formula  symmetry  functional  remark  energy of mixing ΔE_mix (reference states: Mg4Pd3Cu and Mg4Ni3Cu, both in space group R-3m) [meV/atom]
Mg8Ni5PdCu2  P2/m  HSE06  doubtful: it includes the strain energy of another functional's geometry  4.832